DFT results

With r2SCAN+D3(BJ), we obtain for the (100) surface of Cs2ReFBr5 (I4mm, no. 107) (t_film = 11.2 Å) (remark: not the ground state) a magnetization M of 0.3 μ_B/atom.
Calculations on the (100) surface of LaMnTiGe2 (I-4m2) (8.1 Å film) with BEEF-vdW (remark: doubtful) yield a magnetization M of 0.5 μ_B/atom.
Calculations on the (010) surface of Pt4NiGa (Cmmm, no. 65) (t_film = 11.1 Å) with v2-sregTM yield a magnetization M of 0.2 μ_B/atom.
With WC, we obtain for TaCrMo4C4 (P2/m, no. 10) a magnetization M of 0.1 μ_B/atom.
Calculations on IrCoGe2 (Fm-3m) with DFT (PBEsol) yield a magnetization M of 0.4 μ_B/atom.
Calculations on BaCoTaO5 (C2/c) with DFT (PBEsol) yield a magnetization M of 0.5 μ_B/atom.
Calculations on Fe4Ir4Mn4AlGa3 (P-43m) with HSE06 hybrid DFT yield a magnetization M of 2.0 μ_B/atom.
With TM, we obtain for the (001) surface of rock-salt uranium antimonide (t_film = 9.1 Å) a magnetization M of 1.3 μ_B/atom.
With HSE06 hybrid DFT, we obtain for the (11-20) surface of BaVRuO6 (P312, no. 149) (t_film = 5.1 Å) (remark: not the ground state) a magnetization M of 0.1 μ_B/atom.
Calculations on the (11-20) surface of MnCo3 (P-6m2, no. 187) (t_film = 3.7 Å) with DFT (PBEsol) (remark: doubtful: the cells may differ in a second way, such as a distortion that only some of them made, so their differences needn't come from the stated change) yield a magnetization M of 2.2 μ_B/atom.
Calculations on the (10-10) surface of FeCo5 (P-3m1, no. 164) (t_film = 10.2 Å) with DFT (PBEsol) (remark: doubtful: the cells may differ in a second way, such as a distortion that only some of them made, so their differences needn't come from the stated change) yield a magnetization M of 1.8 μ_B/atom.
Calculations on the (110) surface of Cs2Rh2NiS4 (Fmmm, no. 69) (t_film = 5.1 Å) with HSE06 hybrid DFT yield a magnetization M of 0.2 μ_B/atom.
Calculations on Fe3Ni3Pt8In2 (Fmm2, no. 42) with DFT-LDA yield a magnetization M of 0.8 μ_B/atom.
Calculations on Hf2NbMn3 (P4/mmm, no. 123) with BEEF-vdW yield a magnetization M of 0.2 μ_B/atom.
Calculations on the (101) surface of Mn2Co4Ga2C (I4/mmm, no. 139) (t_film = 12.6 Å) with r2SCAN meta-GGA yield a magnetization M of 1.3 μ_B/atom.
Calculations on MnAg3S4 (I-42m, no. 121) with TASK yield a magnetization M of 0.2 μ_B/atom.
Calculations on the (100) surface of Co5Ag3 (Imm2) (3.9 Å film) with r2SCAN meta-GGA yield a magnetization M of 1.2 μ_B/atom.
Calculations on the (110) surface of ZrCo2Al (Fm-3m) (4.2 Å film) with DFT (PBEsol) yield a magnetization M of 0.0 μ_B/atom.
With r2SCAN+D3(BJ), we obtain for VSnS4 (Pmn21, no. 31) a magnetization M of 0.2 μ_B/atom.
With HSE12s, we obtain for a (010) film of CaIr2B2 (about 9 Å thick, with Gd for the outermost Ca) a magnetization M of 0.7 μ_B/atom.
With r2SCAN meta-GGA, we obtain for Rh2CoAl (P3m1, no. 156) a magnetization M of 0.3 μ_B/atom.
Calculations on LaCr2P2 (I4/mmm, no. 139) with HSE06 hybrid DFT yield a magnetization M of 1.0 μ_B/atom.
With r2SCAN meta-GGA, we obtain for BaSr2Fe2Si4O14 (C2) a magnetization M of 0.4 μ_B/atom.
Calculations on a sheet of TiMnS4 (P2/m) (1 layer) with r2SCAN+rVV10 yield a magnetization M of 0.5 μ_B/atom.
As measured, Ni (Fm-3m) has a saturation moment per atom of 0.62 μB (ground state). With DFT-LDA, we obtain for Ni (nickel) a magnetization M of 0.6 μ_B/atom.
Calculations on MnGaAl (Amm2) with AM05 yield a magnetization M of 0.4 μ_B/atom.
With PBEsol+SOC, we obtain for the (100) surface of Tl2MnSiSe4 (I-42m, no. 121) (t_film = 4.0 Å) (remark: not the ground state) a magnetization M of 0.6 μ_B/atom.
With DFT (PBEsol), we obtain for the (100) surface of tetragonal MnRh2Sb (t_film = 4.1 Å) a magnetization M of 1.2 μ_B/atom.
With r2SCAN meta-GGA, we obtain for the (100) surface of Co3Ga (I4/mmm) (5.4 Å film) a magnetization M of 1.3 μ_B/atom.
With DFT (PBEsol), we obtain for the (110) surface of Hf5MnRh4 (P4/mmm, no. 123) (t_film = 6.8 Å) a magnetization M of 0.2 μ_B/atom.
Calculations on Mo6CoRh (Pm-3) with DFT-LDA yield a magnetization M of 0.1 μ_B/atom.
With HISS, we obtain for MgMnF4 (C2/c) a magnetization M of 0.8 μ_B/atom.